Calculated properties

| compound | space group | method | elastic tensor component C44 [GPa] | elastic tensor component C55 [GPa] | elastic tensor component C66 [GPa] | elastic tensor component C15 [GPa] | elastic tensor component C25 [GPa] | elastic tensor component C35 [GPa] |
|---|---|---|---|---|---|---|---|---|
| monoclinic SrIn2Sn | P2_1/m, #11 | r²SCAN | 16.8 | 16.4 | 12.3 | 1.2 | -3.1 | 0.7 |